Within optB88-vdW, C₁₂H₁₂S₄ (P2₁/c) (at 8 GPa) is found to have an electron effective mass of 4.00 m0.